We ran PBEsol on Ag (silver) [R-3m] (remark: doubtful) and found that its average vF is 13.01 10⁵ m/s.
When As1 Bi3 Ca2 Sr2 Zn2 [Cm] is calculated with PBEsol, the V/N is 29 A^3/atom.